First-principles data

* Ca3 O8 V2 in R3̄m, No. 166: r2SCAN shifted to the HSE06 gap direct-transition absorption onset at α = 1 × 10⁴ cm⁻¹ 5.28 eV, theoretical absorption edge offset above E_g 0.24 eV, direct-transition absorption onset at α = 10 × 10⁴ cm⁻¹ 5.35 eV, absorption coefficient at 589 nm from direct transitions 0.00 per μm, theoretical maximum power conversion efficiency of a 0.5 μm thick solar cell from direct absorption 0.0 %